With MACE-MPA-0 (machine-learned potential), we obtain for Sr2ScNbO6 (C2/m) (+2.4% shear strain between [001] and [010]) a strain energy E_s of 1.372 meV/atom and a shearing stress (τ) of 1.367 GPa.
Calculations on orthorhombic ordered ZnS0.4Se0.6 (Imm2) (+2.4% uniaxial strain along [010]) with r2SCAN meta-GGA yield a strain energy E_s of 3.257 meV/atom and an axial stress under uniaxial loading (tensile positive) of 2.014 GPa.
Calculations on tetragonal thorium nitride bromide (P4/nmm) (-1% biaxial strain in the (001) plane) with PET-OMat-S (machine-learned potential) (remark: doubtful: it relaxed to a cell whose proportions differ from the given one's by over 8%) yield a strain energy E_s of 2.538 meV/atom and a mean in-plane stress σ_∥ (positive = tensile) of -1.682 GPa.
With PET-MAD-S 1.6+D3(BJ) (machine-learned potential), we obtain for tetragonal Ba4Ge3O10 (I4/mmm) (+1.5% uniaxial strain along [110]) a strain energy E_s of 2.300 meV/atom and an axial stress under uniaxial loading (tensile positive) of 3.750 GPa.
Calculations on MgZnO2 (R-3m) (+0.8% uniaxial strain along [0001]) with DFT (PBEsol) yield a strain energy E_s of 0.393 meV/atom and an axial stress under uniaxial loading (tensile positive) of 2.199 GPa.
With r²SCAN+D4, we obtain for PNO (I212121) (-0.8% uniaxial strain along [100]) a strain energy E_s of 0.247 meV/atom and an axial stress under uniaxial loading (tensile positive) of -0.822 GPa.
Calculations on LaY3Pd4O10 (Pm) (-1.2% biaxial strain in the (001) plane) with PET-MAD-S 1.6 (machine-learned potential) yield a strain energy E_s of 2.704 meV/atom and a mean in-plane stress σ_∥ (positive = tensile) of -2.902 GPa.
With r²SCAN+D4, we obtain for rhombohedral Ga4BAs5 (R3m) (-1% uniaxial strain along [11-20]) a strain energy E_s of 0.854 meV/atom and an axial stress under uniaxial loading (tensile positive) of -1.333 GPa.